DFT results

According to PBEsol, the band of the bend of OH bonded to Si (the 2nd highest in wavenumber of 3 such; one mode per cell) at the reacting site before the step O-H* + SiMe3(NC4H8) → O-SiMe2(NC4H8)* + CH4 on OH-terminated amorphous SiO$_2$ (4.1 OH nm⁻²) (simulation cell of 1.5 nm²) (remark: such values missed their lab check in r2SCAN+rVV10; one small patch, and a learned potential made the glass) has a harmonic wavenumber of 908 cm^-1.